{"formula": "ZrTiS3Se", "sg": "Cm, monoclinic", "xc": "r2SCAN+D3(BJ)", "lowest optical phonon at the zone centre (negative if imaginary) [cm⁻¹]": 59.27}
{"formula": "Ni2MnGd2", "sg": "Immm, orthorhombic", "xc": "r²SCAN", "lowest optical phonon at the zone centre (negative if imaginary) [cm⁻¹]": 91.31}
{"formula": "Mo3TaCN3", "sg": "P3m1, trigonal", "xc": "SevenNet-0 (machine-learned potential)", "lowest optical phonon at the zone centre (negative if imaginary) [cm⁻¹]": 22.79}
{"formula": "GaAl2Zr", "sg": "I4/mmm, tetragonal", "xc": "r²SCAN", "lowest optical phonon at the zone centre (negative if imaginary) [cm⁻¹]": 69.83}
{"formula": "PtZrS3Se", "sg": "Cm, monoclinic", "xc": "rVV10", "lowest optical phonon at the zone centre (negative if imaginary) [cm⁻¹]": 84.98}
{"formula": "Cu2SrTe2", "sg": "I4/mmm, tetragonal", "case": "+2.4% uniaxial strain along [100], other dimensions held", "xc": "HSE12s+SOC", "lowest optical phonon at the zone centre (negative if imaginary) [cm⁻¹]": 45.98}
{"formula": "FeBaSeO6", "sg": "P312, trigonal", "xc": "r²SCAN", "remark": "doubtful", "lowest optical phonon at the zone centre (negative if imaginary) [cm⁻¹]": 94.95}
{"formula": "SnCd2GeP4", "sg": "I-4, tetragonal", "xc": "r²SCAN", "lowest optical phonon at the zone centre (negative if imaginary) [cm⁻¹]": 61.93}
{"formula": "Cu2Rh", "sg": "P-3m1, trigonal", "xc": "HSE", "lowest optical phonon at the zone centre (negative if imaginary) [cm⁻¹]": 96.67}
{"formula": "LuRhH6", "sg": "R-3m", "xc": "PET-OMAD-S (machine-learned potential)", "lowest optical phonon at the zone centre (negative if imaginary) [cm⁻¹]": -531.0}
{"formula": "Al5W", "sg": "R32, rhombohedral", "case": "+3.6% uniaxial strain along [1-100]", "xc": "HISS", "lowest optical phonon at the zone centre (negative if imaginary) [cm⁻¹]": 151.3}
{"formula": "Sn2LiI5", "sg": "C2, monoclinic", "xc": "GGA-PBEsol", "lowest optical phonon at the zone centre (negative if imaginary) [cm⁻¹]": 26.73, "mean electronic relative permittivity": 8.273, "long-wavelength refractive index (mean over directions)": 2.876}
{"formula": "Mn2Ge3S2Se3", "sg": "R3m, rhombohedral", "case": "at 0.5 GPa", "xc": "PET-OMat-S (machine-learned potential)", "lowest optical phonon at the zone centre (negative if imaginary) [cm⁻¹]": -70.58}
{"formula": "MgCa3O4", "sg": "Cmmm, orthorhombic", "xc": "r2SCAN+D3(BJ)", "lowest optical phonon at the zone centre (negative if imaginary) [cm⁻¹]": 146.0, "mean electronic relative permittivity": 3.480, "long-wavelength refractive index (mean over directions)": 1.866}
{"formula": "In3Al3NP5", "sg": "P3m1", "case": "at 4.5 GPa", "xc": "PET-OMat-S (machine-learned potential)", "lowest optical phonon at the zone centre (negative if imaginary) [cm⁻¹]": 35.34}
{"formula": "BaBO3", "sg": "P1", "case": "at 1.5 GPa", "xc": "GGA-PBEsol", "lowest optical phonon at the zone centre (negative if imaginary) [cm⁻¹]": 51.63, "mean electronic relative permittivity": 3.062, "long-wavelength refractive index (mean over directions)": 1.750}
{"formula": "ceria (CeO2)", "sg": "Fm-3m, cubic", "case": "+1.6% uniaxial strain along [110]", "xc": "GGA-PBEsol", "lowest optical phonon at the zone centre (negative if imaginary) [cm⁻¹]": 268.9}
{"formula": "AgCuMo6", "sg": "Pm-3, cubic", "xc": "PET-OMat-S (machine-learned potential)", "lowest optical phonon at the zone centre (negative if imaginary) [cm⁻¹]": 51.58}
{"formula": "PdRh2Co", "sg": "I-4m2, tetragonal", "xc": "GGA-PBEsol", "lowest optical phonon at the zone centre (negative if imaginary) [cm⁻¹]": 162.2}
{"formula": "TaP", "sg": "I41md, tetragonal", "case": "+1.6% biaxial strain in the (001) plane", "xc": "LDA", "lowest optical phonon at the zone centre (negative if imaginary) [cm⁻¹]": 142.4}
{"formula": "SnCdTe2", "sg": "P3m1", "case": "+1.5% biaxial strain in the (0001) plane", "xc": "r2SCAN+rVV10", "lowest optical phonon at the zone centre (negative if imaginary) [cm⁻¹]": 16.14}
{"formula": "LiAuCa", "sg": "Imm2, orthorhombic", "case": "at 3 GPa", "xc": "GGA-PBEsol", "lowest optical phonon at the zone centre (negative if imaginary) [cm⁻¹]": 55.25}
{"formula": "Be4SO3", "sg": "Amm2", "case": "-1% biaxial strain in the (001) plane", "xc": "r²SCAN", "lowest optical phonon at the zone centre (negative if imaginary) [cm⁻¹]": 142.8, "mean electronic relative permittivity": 3.671, "long-wavelength refractive index (mean over directions)": 1.916}
{"formula": "cubic TaKO3", "xc": "GGA-PBEsol", "remark": "doubtful: two programs disagree under PBEsol", "lowest optical phonon at the zone centre (negative if imaginary) [cm⁻¹]": 59.24}